First-principles data

W2TeO9 [Cmmm], strained +3% in shear between [001] and [010] by PBE → strain energy Es 2.580 meV per atom, shear component of the stress tensor 1.814 GPa
GaAl2PAs2 [P3m1], -1% strain applied along the [0001] axis by SevenNet-l3i5 (machine-learned potential) → strain energy Es 0.790 meV per atom, uniaxial stress (+ tensile, − compressive) -1.116 GPa
ordered Sn0.5Ge0.5O2 [P2/c], (100) in-plane biaxial strain of -3.6%, no out-of-plane cell relaxation by PBEsol → strain energy Es 43.39 meV per atom, mean in-plane stress σ∥ (positive = tensile) -19.76 GPa
Cu4OS [P-43m], +2% strain along [111], no Poisson relaxation by PBEsol → strain energy Es 1.676 meV per atom, uniaxial stress (+ tensile, − compressive) 1.936 GPa
HfZr2TiO8 [P-42m], (001) in-plane biaxial strain of -1.5% by PBE → strain energy Es 6.402 meV per atom, mean in-plane stress σ∥ (positive = tensile) -6.034 GPa
ordered PtS0.5Se1.5 [Cm], (100) in-plane biaxial strain of +1.6%, no out-of-plane cell relaxation by PBE+D3(BJ) → strain energy Es 7.217 meV per atom, mean in-plane stress σ∥ (positive = tensile) 3.904 GPa
Fe7Co5Ni2 [Cmmm], strained +2.25% in shear between [100] and [001] by MEAM (force field) → strain energy Es 2.715 meV per atom, shear component of the stress tensor 3.321 GPa
CaMnBi2 [P4/nmm], (110) in-plane biaxial strain of -1% by PET-OMat-S (machine-learned potential) → strain energy Es 1.267 meV per atom, mean in-plane stress σ∥ (positive = tensile) -0.731 GPa
Pt2Ni2GeSi3 [Pm], (100) in-plane biaxial strain of +1.6% by PBEsol (remark: doubtful) → strain energy Es 5.117 meV per atom
Ti4MoC5 [R-3m], +1.5% strain applied along the [0001] axis by PET-MAD-S 1.6 (machine-learned potential) → strain energy Es 2.549 meV per atom, uniaxial stress (+ tensile, − compressive) 5.451 GPa
CuPt-ordered In0.5Al0.5P, +1.5% strain applied along the [11-20] axis by GFN1-xTB (tight binding) → strain energy Es 1.304 meV per atom, uniaxial stress (+ tensile, − compressive) 1.176 GPa
Ga4SnO8 [C2/m], (100) in-plane biaxial strain of +3% by PBE → strain energy Es 17.49 meV per atom, mean in-plane stress σ∥ (positive = tensile) 7.746 GPa
Li9Sn4 [P63/mmc], (0001) in-plane biaxial strain of +0.8% by PET-MAD-S 1.6 (machine-learned potential) → strain energy Es 0.605 meV per atom, mean in-plane stress σ∥ (positive = tensile) 0.632 GPa
Y2TaNbO8 [C2], (100) in-plane biaxial strain of -2.25% by MACE-MPA-0 (machine-learned potential) → strain energy Es 11.16 meV per atom, mean in-plane stress σ∥ (positive = tensile) -6.566 GPa
Sb2Se2Te [R-3m], (0001) in-plane biaxial strain of +1% by LDA → strain energy Es 1.300 meV per atom, mean in-plane stress σ∥ (positive = tensile) 0.852 GPa
TiO2 (anatase), (001) in-plane biaxial strain of +2.4% by GFN1-xTB (tight binding) → strain energy Es 7.501 meV per atom, mean in-plane stress σ∥ (positive = tensile) 4.844 GPa